DFT results

With r2SCAN+rVV10, we obtain for the (11-20) surface of Cd2TeS [P3m1] a surface formation energy of 0.31 J m⁻². Calculations on Sn₅GeO₁₂ [Pmmm] with r2SCAN+rVV10 yield an enthalpy of formation of -1.90 eV per atom. Calculations on Zn₃Cu₂SiS₆ [P31m] with DFT-HSE06 yield a computed E_gap of 2.92 eV. With r2SCAN+U, we obtain for ordered MgHf₀.₅Ti₀.₅O₃ [R3] a shear elastic modulus of 87 GPa and a tensile modulus of 222 GPa.